Computed values

HSE06 gives V_Ga near the interface of SiO2 on polar Al0.25Ga0.75N surfaces (5.8 Å into the Al0.25Ga0.75N from interface 1, the metal face, (0001), of Al0.25Ga0.75N against SiO2, at a site bonded to 4 N, Fermi level at the VBM of Al0.25Ga0.75N, against α-Ga) (remark: one site in one model; not converged with the cell's size; an unsure charge correction; a hybrid's energy for a metal is a doubtful reference; not checked against measurements) a defect formation energy E_f for q = -2 of 10.38 eV and a defect formation energy E_f for q = -3 of 12.53 eV.